cubic Cu7Cd in Fm-3m was studied in MS-PBEl, where its calculated band gap Eg equals 0.00 eV.